Simulation summary

Fe7InN2 (P4/mmm) by HSE -> net spin moment 1.76 μB per atom
tetragonal ZrNbMn2 (P4/mmm) by LDA -> net spin moment 0.00 μB per atom
monoclinic U2CoS5 (C2/c) by PBEsol+SOC (remark: doubtful) -> net spin moment 0.30 μB per atom
MnFe4Pt3 (Pm), +1% biaxial strain in the (001) plane by HSE -> net spin moment 0.00 μB per atom
cubic MnCo2Pb (Fm-3m), lattice parameters set to MnCo2Sn values by GGA-PBEsol -> net spin moment 1.26 μB per atom
Co2PdSiO4 (Fmm2), +3% biaxial strain in the (001) plane by HSE -> net spin moment 0.75 μB per atom
orthorhombic VIrCoNi (Pmmm) by LDA (VWN) -> net spin moment 0.17 μB per atom
orthorhombic LaYMnRh2 (Pmmm) by optPBE-vdW -> net spin moment 0.75 μB per atom
tetragonal LaCrCl2F4 (I4/mmm), ε_biax = +2% in the (001) plane by LDA -> net spin moment 0.38 μB per atom
orthorhombic Mn2AlGaGe2 (Imma), opposite spins on successive (110) layers by r²SCAN -> net spin moment 0.00 μB per atom
monoclinic Cr3Te4 by BEEF-vdW -> net spin moment 1.41 μB per atom; vs measured: saturation moment per atom 0.986 μB (monoclinic)
orthorhombic VOF2 (Imm2), all spins aligned parallel by HSE06+D3(BJ) -> net spin moment 0.25 μB per atom
monoclinic Ag2Co2TeO6 (C2/m) by r²SCAN -> net spin moment 0.55 μB per atom
orthorhombic CoNiZnO4 (Imma), pressurized to 5 GPa by BEEF-vdW -> net spin moment 0.14 μB per atom
monoclinic VPtSe4 (C2/m), lattice parameters set to MnPtSe4 values by rev-vdW-DF2 -> net spin moment 0.21 μB per atom
trigonal Co7Ni2 (P-31m) by v2-sregTM -> net spin moment 1.48 μB per atom
Co4Rh5Zn (P4/mmm), +2% uniaxial strain along [100], other dimensions held by GGA-PBEsol -> net spin moment 0.83 μB per atom
hexagonal SmAgPb (P63mc), strained +0.75% in shear between [1-100] and [0001] by GGA-PBEsol -> net spin moment 1.91 μB per atom
tetragonal CrCoPt6 (P4mm), ε_biax = -2% in the (001) plane by HSEsol -> net spin moment 0.00 μB per atom
monoclinic Zr4TiCrN6 (C2/m) by HSE -> net spin moment 0.18 μB per atom
orthorhombic CrPt2 (Immm), lattice parameters set to NbPt2 values by r²SCAN+rVV10 -> net spin moment 0.98 μB per atom
hexagonal FeIr3 (P63/mmc), lattice parameters set to WIr3 values by PBEsol+SOC -> net spin moment 0.71 μB per atom
rhombohedral Nb2Fe3Ni (R-3m), all spins aligned parallel by PBEsol+SOC -> net spin moment 0.45 μB per atom
tetragonal Pt4NiCu5 (P4/mmm) by OFR2 -> net spin moment 0.05 μB per atom